## AgAl2Te3I (space group Cm)
r²SCAN+rVV10 results
mean atomic volume: 33 A^3/atom